- HfTiW14 in Cmmm: DFT-r2SCAN avg. Bader vol. (Hf) 12.7 Å3, avg. Bader vol. (Ti) 9.6 Å3, avg. Bader vol. (W) 16.8 Å3
- Sr3Rh2O7 in Ccce: DFT-r2SCAN avg. Bader vol. (Sr) 16.0 Å3, avg. Bader vol. (Rh) 10.6 Å3, avg. Bader vol. (O) 12.5 Å3
- rhombohedral Fe₄Co₈AlSi₃ in R3̄m, No. 166: DFT-r2SCAN avg. Bader vol. (Fe) 10.1 Å3, avg. Bader vol. (Co) 12.0 Å3, avg. Bader vol. (Al) 5.2 Å3, avg. Bader vol. (Si) 11.9 Å3
- monoclinic Ba₂Au₆ZnBi in C2/m, No. 12: DFT-r2SCAN avg. Bader vol. (Ba) 27.9 Å3, avg. Bader vol. (Au) 26.7 Å3, avg. Bader vol. (Zn) 15.0 Å3, avg. Bader vol. (Bi) 31.5 Å3
- hexagonal Ni₂Ge (dinickel germanide) in P6₃/mmc, No. 194: DFT-r2SCAN avg. Bader vol. (Ni) 10.9 Å3, avg. Bader vol. (Ge) 12.8 Å3
- monoclinic Rb₃Np₂PuS₆ in C2/m, No. 12: r²SCAN+rVV10 avg. Bader vol. (Rb) 27.8 Å3, avg. Bader vol. (Np) 21.4 Å3, avg. Bader vol. (Pu) 21.1 Å3, avg. Bader vol. (S) 32.4 Å3
- trigonal KAu₃SeS in P3m1, No. 156: r²SCAN+rVV10 avg. Bader vol. (K) 22.8 Å3, avg. Bader vol. (Au) 27.4 Å3, avg. Bader vol. (Se) 27.4 Å3, avg. Bader vol. (S) 24.6 Å3
- monoclinic NiTcO₂ in C2/m, No. 12: r²SCAN+U avg. Bader vol. (Ni) 11.0 Å3, avg. Bader vol. (Tc) 12.9 Å3, avg. Bader vol. (O) 10.3 Å3
- monoclinic Sr₂ZnPtO₆ in P2₁/c, No. 14: DFT-r2SCAN avg. Bader vol. (Sr) 15.7 Å3, avg. Bader vol. (Zn) 8.1 Å3, avg. Bader vol. (Pt) 11.0 Å3, avg. Bader vol. (O) 12.3 Å3
- monoclinic Sc₃AsSe₂ in C2/m, No. 12: DFT-r2SCAN avg. Bader vol. (Sc) 11.4 Å3, avg. Bader vol. (As) 29.7 Å3, avg. Bader vol. (Se) 29.6 Å3
- monoclinic SrV₂(PO₄)₂·2H₂O in C2/m, No. 12: r²SCAN+U avg. Bader vol. (Sr) 17.2 Å3, avg. Bader vol. (V) 10.0 Å3, avg. Bader vol. (H) 1.5 Å3, avg. Bader vol. (P) 2.8 Å3, avg. Bader vol. (O) 14.0 Å3
- monoclinic Ca₅N₂S₂ in C2/m, No. 12: DFT-r2SCAN avg. Bader vol. (Ca) 13.9 Å3, avg. Bader vol. (N) 24.2 Å3, avg. Bader vol. (S) 33.9 Å3
- orthorhombic Zr₂Ir₅Si₃ in Cmc2₁, No. 36: DFT-r2SCAN avg. Bader vol. (Zr) 12.3 Å3, avg. Bader vol. (Ir) 19.7 Å3, avg. Bader vol. (Si) 9.4 Å3
- cubic YNi₄Au₃O₁₂ in Im3̄, No. 204: r²SCAN+U avg. Bader vol. (Y) 11.7 Å3, avg. Bader vol. (Ni) 7.5 Å3, avg. Bader vol. (Au) 14.7 Å3, avg. Bader vol. (O) 9.9 Å3
- Cs2Li2HfTe4 in C222: r²SCAN+rVV10 avg. Bader vol. (Cs) 40.7 Å3, avg. Bader vol. (Li) 4.1 Å3, avg. Bader vol. (Hf) 17.5 Å3, avg. Bader vol. (Te) 56.6 Å3
- trigonal CdSb₄Se₇ in P3̄m1, No. 164: r²SCAN+rVV10 avg. Bader vol. (Cd) 17.8 Å3, avg. Bader vol. (Sb) 22.5 Å3, avg. Bader vol. (Se) 29.9 Å3